At the r²SCAN level, Mg5In3 (space group Cmmm) shows an elastic constant C44 of 22.1 GPa, an elastic constant C55 of 18.6 GPa and an elastic constant C66 of 15.1 GPa.
According to r²SCAN, Eu2(CO3)3 (space group C2) has an elastic constant C44 of 14.4 GPa, an elastic constant C55 of 48.6 GPa, an elastic constant C66 of 17.1 GPa, an elastic constant C15 of 6.7 GPa, an elastic constant C25 of 0.8 GPa and an elastic constant C35 of -1.0 GPa.
At the r²SCAN+U level, MnPdO4 (space group P21/c) shows an elastic constant C44 of 142 GPa, an elastic constant C55 of 112 GPa, an elastic constant C66 of 182 GPa, an elastic constant C15 of 35.9 GPa, an elastic constant C25 of -29.3 GPa and an elastic constant C35 of 15.6 GPa.
According to r²SCAN+rVV10, MnTe5 (space group Cmmm) (remark: elastically unstable) has an elastic constant C11 of 68.7 GPa, an elastic constant C12 of 22.2 GPa, an elastic constant C13 of 6.5 GPa, an elastic constant C22 of 35.7 GPa, an elastic constant C23 of 0.0 GPa and an elastic constant C33 of 141 GPa.